Computed values

* ZnInAlTe4 [I-4]: M05 calculated largest energy gap near the Fermi level 2.731 eV, calculated E_LUMO − E_HOMO 2.731 eV